DFT results

DFT (r2SCAN) predicts that MoC [P-6m2] has a ⟨q_Bader⟩ (Mo) of 1.29 e and a ⟨q_Bader⟩ (C) of -1.29 e.

optB88-vdW//rev-vdW-DF2 gives SiH₃SiH on the Si/Ti-terminated C54 TiSi₂(131) surface (a < b < c setting) (remark: the same calculation in rev-vdW-DF2 missed its lab check; an adsorbate has partly split) a formation energy w.r.t. SiH₄(g) + H₂(g) of -1.53 eV.